Computed values

With ωB97M-V//ωB97X-D3(BJ), we obtain for gaseous HfCpBr2⁻ (singlet, anion of: dibromo(cyclopentadienyl)hafnium) (remark: a ground state's spin is unsure) a relative electronic energy of the triplet (singlet = 0) of 0.07 eV. With rev-vdW-DF2, we obtain for Mo(110) with adsorbed SiH₂(CH₃)₂ (remark: this method missed its lab check; some starts fell apart, so it may be short-lived) a binding energy to the surface (negative if bound) of -2.12 eV and an E_f [CH₄(g)/SiH₄(g)/H₂(g) reference] of -1.65 eV. Calculations on an O atom (of a hydroxyl; neighbours In at 2.02 Å (which has 4 O), In at 2.12 Å (5 O); H at 0.996 Å; 1.0 Å from the defect) at interstitial H (charge +1; as a hydroxyl; nearest metals Zn at 2.4 Å, In at 2.5 Å, In at 2.7 Å, In at 2.7 Å and Zn at 3.6 Å) in amorphous InGaZnO4 of low density (5.24 g/cm³) with DFT (r2SCAN) (remark: not checked against measurements; a learned potential made the glass; without the cell's charged background, about 0.2 eV higher per unit of positive charge; with the core hole its sign may differ) yield an O 1s XPS binding energy shift (initial-state approximation) referenced to the mean of all O sites in the defect-free film of 0.49 eV and a defect-induced initial-state shift in the O 1s binding energy of the same atom of 1.12 eV. With HISS, we obtain for an O vacancy with added N near the interface of amorphous Al2O3 on amorphous InGaZnO4 (6.4 Å into the amorphous InGaZnO4 from interface 1) (remark: one site in one model; the passivant doesn't stay bonded at the defect; includes a wider rearrangement of the stack; the same calculation in HSE06 missed its lab check) a (+4/+3) charge transition level above the a-InGaZnO₄ VBM of 1.13 eV. With harmonic transition-state theory on optB88-vdW//rev-vdW-DF2, we obtain for CH₃NH₂(a) → CH₃NH(a) + H(a) on the Si-terminated (111) face of TiSi₂, Strukturbericht C54 (remark: the same calculation in rev-vdW-DF2 missed its lab check on barriers) a log10 of the forward rate coefficient in s⁻¹ at 200 °C of 5.5, a log10 of the forward rate coefficient in s⁻¹ at 300 °C of 6.7, a log10 of the forward rate coefficient in s⁻¹ at 400 °C of 7.6, a log10 of the backward rate constant in site⁻¹ s⁻¹ at 300 °C and unit coverages of 2.7 and a log₁₀ of the surface reaction probability per collision from the gas phase at 300 °C of -3.3. Calculations on the reaction Si-O + H2 → Si-H + H-O of one molecule with one Si-O bond in organosilicate glass (SiCOH) with 25% of its bridges as Si-CH₂-Si (Si₃₂C₁₆O₄₈H₃₂ model) (at one 1.63 Å bond picked as typical, with the attacked Si bonded to 4 O, and the leaving O to 2 Si at an angle of 144° to the bond) with transition-state theory on r2SCAN+rVV10 (remark: not checked against measurements; the glass is a bond-switching model; may be several orders of magnitude too high; no tunnelling or back reaction) yield a log10(k/s⁻¹) at 25 °C, with the molecule already next to the bond of -41.4 and a decadic logarithm of the rate in s⁻¹, normalised per bond, with the dissolved molecules in equilibrium with 1 bar of gas at 25 °C of -42.9. Calculations on the model's 14 Si atoms bonded to three O and one N in the amorphous SiO2 in a stack of (11̄00) GaN capped with SiO₂ with PBEsol on HSE06 geometries (remark: atoms' shifts narrowly missed their lab check; one small model of the interface; the frozen core made Si's shifts 12% too large in test molecules) yield a ⟨ΔE_B⟩ of Si 2p (initial state, zero at the mean line inside the amorphous SiO₂) of -0.08 eV, a minimum initial-state Si 2p core-level shift relative to the mean line inside the amorphous SiO₂ of -0.43 eV and a highest initial-state Si 2p CLS from the average line in the interior of the amorphous SiO₂ of 0.66 eV. With transition-state theory on HSE06-D3(BJ)//r2SCAN+rVV10, we obtain for the reaction O-[C4H12NSi]* + HfCl4 → O-HfCl3* + [C4H12NSi]Cl at a full inhibitor layer of bis(dimethylamino)dimethylsilane (bound by SiMe2(NMe2)2 + H* → SiC4H12N* + C2H7N; 1.7 per nm²), less one molecule per cell, on amorphous HfO₂ with 6.7×10¹⁴ OH/cm² (1.19 nm² cell, gas at 10 Pa) (remark: not checked against measurements; from a constrained structure, not a true saddle; one patch of a glass that a learned potential made; other bonds change too; with estimated vibrations) a log k (base 10, k in s⁻¹) for the surface reaction from the adsorbed state at 250 °C of -6.9.